Calculated properties

We ran r2SCAN on Ca2GaIr2Sn3 in Cm and found that its number of electrons in occupied 5s states per Sn atom is 1.5, its normalized first moment of the occupied Sn 5s projected density of states about EF is -7.72 eV, its number of electrons in occupied 5p states per Sn atom is 2.9 and its normalized first moment of the occupied Sn 5p projected density of states about EF is -3.25 eV.
We ran r2SCAN on Tm2MgGe2 in P4/mbm and found that its average interband ε₂ between 800 and 2500 nm is 17.
We ran r2SCAN+rVV10 on Cs5H6Rb in C2/m and found that its energy separation between the two highest valence bands is 0.25 eV.
When Fr2RbLaF6 in Fm-3m is calculated with r2SCAN, the energy separation between the two highest valence bands is 0.00 eV.